1. RbLiAuBr$_4$ [Pmmm]: MACE-MPA-0 (machine-learned potential) lowest optical phonon frequency at Γ (imaginary shown as negative) -148.8 1/cm